First-principles data

Ni6Co3S8 [Imm2, #44] / r²SCAN / plasma frequency: 2.26 eV / rms Fermi velocity: 2.13 ×10⁵ m/s / resistivity times mean free path: 22.9 ×10⁻¹⁶ Ω m² / lowest plasma frequency: 2.15 eV / highest plasma frequency: 2.33 eV / resistivity times mean free path along best axis: 21.8 ×10⁻¹⁶ Ω m²